Computed values

Compound; Symmetry; System; Method; Remark; Q (V_Pd mechanism, equilibrium, Pd-rich, from the most stable site) [eV]; Activation energy for Pd-vacancy-mediated diffusion at equilibrium under Si-rich conditions, referenced to the most stable site [eV]
Pd₂Si; P6̄2m; solute Os atoms, rich limits set by the pure elements or spontaneous vacancies, ignoring other compounds; RPBE on r²SCAN geometries; the same calculation in r2SCAN missed its lab check; 2.74; 1.75